DFT (r2SCAN) gives SiSe2 [I-42d] (anion: Se) an energy of hydrolysis to H2Se of -1.18 eV per H₂O.
DFT (r2SCAN) gives Cd₄ZnTe₂Se₃ [R3m, #160] (anion: Se) an energy of hydrolysis to H2Se of 0.46 eV per H₂O.
r2SCAN+rVV10 gives hafnium niobium selenide (HfNb₃Se₂) [Cm, #8] (anion: Se) an energy of hydrolysis to H2Se of -0.74 eV per H₂O.